Calculated properties

Formula; Space group; System; Method; Result
AuCu8; I4/mmm; (100) surface, 11.6 Å film; hybrid DFT (HSE06); mean density of states in a window of roughly ±0.2 eV centred on EF 0.239 states/eV per atom
tetragonal TaMn₄Al₃(110) slab; P4/mmm; 10.6 Å film; r2SCAN+rVV10; "mean density of states in a window of roughly ±0.2 eV centred on EF 0.562 states/eV per atom; degree of spin polarisation around EF -37.67 %; largest on-site spin moment 3.913 μB"
orthorhombic ordered W₀.₆Mo₀.₄; Fmmm; -; DFT (LDA); mean density of states in a window of roughly ±0.2 eV centred on EF 0.544 states/eV per atom
monoclinic CuClI; C2/m; 2D slab, 1 layer; TM; mean density of states in a window of roughly ±0.2 eV centred on EF 0.751 states/eV per atom